r2SCAN ΔSCF on r2SCAN+rVV10 geometries predicts that a surface Al atom (bonded to 3 N; 2.0 Å below the adsorbate-free surface's top heavy atom) beside reacted ZnEt2 (split into C2H5Zn (on F) and C2H5 (on Al)) on AlN(0001) with 3/4 ML of F (1 ML = one per top-layer Al atom) (adsorbed at a surface density of 1.00 × 10¹⁴ per cm²) (remark: its lab check passed, but had no case like this; the slab has an unscreened polarization field; other products may be lower; less sure, as electrons probably drifted into a level that the hole pulls down) has a final-state contribution to the Al 2p3/2 core-level shift relative to the substrate peak of 0.17 eV.